At the DFT (r2SCAN) level, the Fe2 N3 Si1(310) surface (No. 36) shows a surface formation energy of 1.6 J m-2. At the DFT (r2SCAN) level, Ce1 Se3 Tb1 (No. 70) shows a density of 5.68 g/cm3 and a ΔE vs. competing phases of 44 meV per atom. At the DFT (r2SCAN) level, the Hf1 O2(021) surface (No. 60) shows a surface formation energy of 1.6 J m-2. At the DFT (r2SCAN) level, Ge4 Ni1 Pd3 (No. 11) shows a V/N of 15 Å^3/atom. According to r2SCAN+U, Ni7Ga2O10 (Cm) has a net spin moment of 0.1 μ_B/atom. According to DFT (r2SCAN), C3 Lu3 Zr1 (No. 214) has a K_0 of 115 GPa. At the DFT (r2SCAN) level, Cu1 N3 Th2 (No. 71) shows a heat of formation of -1.3 eV per atom. According to DFT (r2SCAN), C4 Hg1 Zr5 (No. 164) has a heat of formation of -0.9 eV per atom. According to r2SCAN+rVV10, Cr5 Sc1 Te9 (No. 182) has a maximum magnetic moment on an individual atom of 3.49 μB, a spontaneous magnetization of 0.46 T, a Fermi-level spin polarization magnitude of 94 % and an energy change from FM to the most stable non-FM ordering of 35 meV per magnetic atom. At the DFT (r2SCAN) level, N1 Ni1 Zr2 (No. 63) shows a V/N of 14 Å^3/atom. According to r2SCAN+U, ordered Cs3In0.5Ga0.5Nb4W4O24 (No. 1) (non-spin-polarized) has a density of 5.80 g/cm3. According to r2SCAN+rVV10, Cl3 K1 Sn1 (No. 62) has a V/N of 30 Å^3/atom. At the DFT (r2SCAN) level, the Sr1 Zn12(101) surface (No. 139) shows a surface formation energy of 0.9 J m-2. At the r2SCAN+rVV10 level, Ac1 Nb1 O4 (No. 14) shows a V/N of 16 Å^3/atom. According to DFT (r2SCAN), the (131) surface of Ba3Cu4Si2 (Cmmm) has a vacuum work function of 2.7 eV. At the DFT (r2SCAN) level, S5 V4 (No. 12) shows an elastic shear modulus of 49 GPa and a modulus of elasticity of 120 GPa. At the DFT (r2SCAN) level, La1 O4 V1 (No. 88) shows a density of 5.22 g/cm3, a ΔE vs. competing phases of 18 meV per atom and a cohesive energy of the solid of 6.60 eV per atom. According to HSE06+D3, KH11C6O2 (P-1) has a net spin moment of 0.0 μ_B/atom. According to DFT (r2SCAN), Al1 As1 Ge2 O16 Ti4 (No. 51) has a V/N of 10 Å^3/atom. According to DFT (r2SCAN), C26 Sc6 Ti21 (No. 166) (remark: the magnetic order is undecided) has a maximum magnetic moment on an individual atom of 0.04 μB, a spontaneous magnetization of 0.02 T and a Fermi-level spin polarization magnitude of 2 %. At the r2SCAN+rVV10 level, the chalcopyrite BeCN2(100) surface shows an ionization potential of 6.2 eV. At the DFT (r2SCAN) level, Os4 Si3 Zn1 (No. 123) shows a net spin moment of 0.0 μ_B/atom. At the DFT (r2SCAN) level, Ir1 Ni9 Pt2 (No. 12) shows a maximum magnetic moment on an individual atom of 0.90 μB, a spontaneous magnetization of 0.73 T, a Fermi-level spin polarization magnitude of 69 % and an energy change from FM to the most stable non-FM ordering of 53 meV per magnetic atom. According to DFT (r2SCAN), Au1 B8 Fe8 (No. 71) has a V/N of 9 Å^3/atom.